First-principles data

Formula & System & Theory & Remark & mag. moment on the HfF3 (atomic spheres, 20.04 fs) [μ_B] & mag. moment on the HfF3 (atomic spheres, 38.04 fs) [μ_B] & mag. moment on the HfF3 (atomic spheres, 62.04 fs) [μ_B] & mag. moment on the HfF3 (atomic spheres, 86.04 fs) [μ_B] & mag. moment on the HfF3 (atomic spheres, 110.04 fs) [μ_B] & mag. moment on the HfF3 (atomic spheres, 137.04 fs) [μ_B] \\
\hline
rearranged form of fluorinated monoclinic HfO2(-111), with F, then modified (O replaced by 2 F: 0.8 per nm²) & recoil ejection of HfF3 from the surface, kick along the outward normal to the group HfF3 as a whole, which has 3 Hf-F bonds to the surface and whose Hf lies 1.07 Å below the highest atom, 1.31 nm² cell at 0 K, one trajectory after a recoil of 9.752 eV & r2SCAN molecular dynamics & may be off, as the trajectory didn't conserve energy well & 0.00 & 0.00 & 0.00 & 0.00 & 0.00 & 0.00 \\